{"formula": "Ru2InGa4Al", "sg": "Pnnm", "case": "(001) surface", "xc": "r²SCAN", "remark": "may be polar", "E_surf [J/m²]": 1.47}
{"formula": "TlHg₂Cl₅(012)", "sg": "P2₁/m", "xc": "r²SCAN+rVV10", "E_surf [J/m²]": 0.22}
{"formula": "WMoTe4", "sg": "P-6m2", "case": "(10-13) surface", "xc": "r²SCAN+rVV10", "remark": "may be polar", "E_surf [J/m²]": 0.78}
{"formula": "GaSiPN4", "sg": "R-3", "case": "(0001) surface", "xc": "r²SCAN", "E_surf [J/m²]": 2.03}
{"formula": "full-Heusler Co₂FeSn(110)", "xc": "r²SCAN", "E_surf [J/m²]": 1.72}
{"formula": "Cd₅GeAs₂S₄(116)", "sg": "P4̄m2", "xc": "r²SCAN", "E_surf [J/m²]": 0.44}
{"formula": "PtAuTe₄(100)", "sg": "C2/m", "xc": "r²SCAN+rVV10", "E_surf [J/m²]": 0.36}
{"formula": "Ti₃InO(001)", "sg": "Cmcm", "xc": "r²SCAN", "E_surf [J/m²]": 1.68}
{"formula": "K2ZnSn", "sg": "Cmcm", "case": "(110) surface", "xc": "r²SCAN", "E_surf [J/m²]": 0.30}
{"formula": "RbRu(CN)₃(100)", "sg": "Fm3̄m", "xc": "r²SCAN+rVV10", "E_surf [J/m²]": 0.83}
{"formula": "Sc2GaAl", "sg": "Amm2", "case": "(111) surface", "xc": "r²SCAN", "E_surf [J/m²]": 1.25}
{"formula": "SrI₂·6H₂O(112̄1)", "sg": "P321", "xc": "r²SCAN+rVV10", "E_surf [J/m²]": 0.24}
{"formula": "Sr₄Si₄C₃(001)", "sg": "P2₁", "xc": "r²SCAN", "E_surf [J/m²]": 0.61}
{"formula": "Pd₃S₈(101̄1)", "sg": "R3̄", "xc": "r²SCAN", "E_surf [J/m²]": 0.31}
{"formula": "Na₄MgN(001)", "sg": "P4/nmm", "xc": "r²SCAN", "E_surf [J/m²]": 0.18}
{"formula": "CdAlSiAs₃(100)", "sg": "Cc", "xc": "r²SCAN", "remark": "may be polar", "E_surf [J/m²]": 0.68}
{"formula": "GdFeNi₂Cu₂(100)", "sg": "Cmmm", "xc": "r²SCAN", "E_surf [J/m²]": 1.86}
{"formula": "CdI2-type SiS₂(0001)", "xc": "r²SCAN+rVV10", "E_surf [J/m²]": 0.15}
{"formula": "Rb₃Mo₂N₅(101̄1)", "sg": "R3̄c", "xc": "r²SCAN", "remark": "perhaps lowered by a distortion", "E_surf [J/m²]": 0.69}
{"formula": "LiMgAg₆(100)", "sg": "Fm3̄m", "xc": "r²SCAN", "E_surf [J/m²]": 0.95}
{"formula": "NbSeBr₃(101)", "sg": "P2/c", "xc": "r²SCAN+rVV10", "E_surf [J/m²]": 0.23}
{"formula": "Cr₃Al₂Ge₄(313)", "sg": "Fdd2", "xc": "r²SCAN", "E_surf [J/m²]": 0.95}
{"formula": "Mg₂CdAs₂(100)", "sg": "I4₁/acd", "xc": "r²SCAN", "E_surf [J/m²]": 0.70}
{"formula": "Gd₂Ge₂O₇(110)", "sg": "Fd3̄m", "xc": "r²SCAN", "remark": "may be polar", "E_surf [J/m²]": 1.52}
{"formula": "defect chalcopyrite ZnGa₂Se₄(103)", "sg": "I4̄", "xc": "r²SCAN+rVV10", "E_surf [J/m²]": 0.67}
{"formula": "InAl₂Sb₃(010)", "sg": "Cc", "xc": "r²SCAN+rVV10", "E_surf [J/m²]": 0.66}
{"formula": "BaWON2", "sg": "Pna21", "case": "(013) surface", "xc": "r²SCAN", "E_surf [J/m²]": 0.97}
{"formula": "HfZr₅N₈(001)", "sg": "Cm", "xc": "r²SCAN", "E_surf [J/m²]": 1.55}
{"formula": "LiInSi(111)", "sg": "F4̄3m", "xc": "r²SCAN+rVV10", "remark": "may be polar", "E_surf [J/m²]": 0.91}
{"formula": "W₃Mo(110)", "sg": "Fm3̄m", "xc": "r²SCAN", "E_surf [J/m²]": 3.41}
{"formula": "Si₁₆BC₁₄N(041)", "sg": "Pmm2", "xc": "r²SCAN", "remark": "may be polar", "E_surf [J/m²]": 3.55}
{"formula": "NaInGeSe₄(112)", "sg": "I4̄", "xc": "r²SCAN+rVV10", "E_surf [J/m²]": 0.50}